Within r²SCAN, the (10-14) surface of MgZnO2 (R-3m) (ending in MgZnO2 over MgZnO2) is found to have an empty surface states below conduction bottom of 0.29 eV and a tensile surface stress averaged over directions of 3.9 N/m.
Within r2SCAN+rVV10, the (0 0 1) facet of alpha-As2Te3 (outermost layer As, subsurface Te) is found to have an empty surface states below conduction bottom of 0.14 eV and a tensile surface stress averaged over directions of 0.1 N/m.
Within r²SCAN, the (1 0 0) facet of CuNbF6 (Fm-3m) (outermost layer F, subsurface CuNbF4) is found to have an empty surface states below conduction bottom of 0.12 eV and a tensile surface stress averaged over directions of 1.1 N/m.
The (331) surface of Mg2C (Fm-3m) (ending in Mg over C) was studied in r²SCAN, where its empty surface states below conduction bottom equals 0.12 eV and its tensile surface stress averaged over directions equals 1.7 N/m.
The (10-14) surface of Ba4Ir3TaO12 (R-3m) (ending in half a plane of Ba2O2 over Ir) was studied in r²SCAN, where its empty surface states below conduction bottom equals 0.10 eV and its tensile surface stress averaged over directions equals 0.7 N/m.
The (1 1 0) facet of NaCaMn2(HPO4)2(PO4) (C2/c) (outermost layer O, subsurface NaMnO) was studied in r2SCAN+U, where its empty surface states below conduction bottom equals 0.56 eV and its tensile surface stress averaged over directions equals 1.4 N/m.
The (11-20) surface of Tl6TeO6 (R-3) (ending in Tl over O) was studied in r²SCAN, where its empty surface states below conduction bottom equals 0.14 eV and its tensile surface stress averaged over directions equals 0.3 N/m.
Within r²SCAN, the (0001) surface of YIn(BO3)2 (R-3) (ending in half a plane of In over BO3) is found to have an empty surface states below conduction bottom of 1.09 eV and a tensile surface stress averaged over directions of -2.9 N/m.
The (0 1 0) facet of Ca2CrN3 (P-1) (outermost layer Ca, subsurface N) was studied in r²SCAN (remark: The ionisation energy lies outside the usual range, so it may be wrong), where its empty surface states below conduction bottom equals 0.31 eV and its tensile surface stress averaged over directions equals 1.3 N/m.
The (1 0 0) facet of Fe4O(PO4)2 (P21/c) (outermost layer Fe, subsurface O, O, FeO2, FeO2P, P, O and FeO) was studied in r2SCAN+U, where its empty surface states below conduction bottom equals 0.50 eV and its tensile surface stress averaged over directions equals 0.3 N/m.
Within r²SCAN, the (1 1 0) facet of ZnSnP2 (P-4m2) (outermost layer a half-occupied layer of P, subsurface ZnSn) is found to have an empty surface states below conduction bottom of 0.32 eV and a tensile surface stress averaged over directions of 1.0 N/m.
The (0 0 1) facet of Ba2CaWN4 (Fddd) (outermost layer Ba, subsurface Ca) was studied in r²SCAN, where its empty surface states below conduction bottom equals 0.83 eV and its tensile surface stress averaged over directions equals 0.3 N/m.